amorphous-phase Al₂O₃, reaction Al-O + H2O → Al-OH + H-O of one molecule with one Al-O bond, at one 1.83 Å bond picked for a low transition state and for a low product, with the attacked Al bonded to 5 O, and the leaving O to 3 Al at angles of 118° and 148° to the bond, in the product
functional: r2SCAN+rVV10
remark: a learned potential made the glass; other bonds change too
Bader charge on the attacked Al atom: 2.52 e
Bader charge of the leaving oxygen: -1.58 e
atoms-in-molecules (AIM) net charge of the molecule's oxygen: -1.42 e
Bader charge on the transferred H atom: 0.66 e

amorphous AlN, reaction Al-N + NH3 → Al-NH2 + H-N of one molecule with one Al-N bond, at one 2.06 Å bond picked for a low transition state, with the attacked Al bonded to 5 N, and the leaving N to 4 Al at angles of 99°, 116° and 137° to the bond, at the transition state
functional: r2SCAN+rVV10
remark: a learned potential made the glass; other bonds change too
Bader charge on the attacked Al atom: 2.44 e
Bader charge of the leaving nitrogen: -2.25 e
atoms-in-molecules (AIM) net charge of the molecule's nitrogen: -1.55 e
Bader charge on the transferred H atom: 0.46 e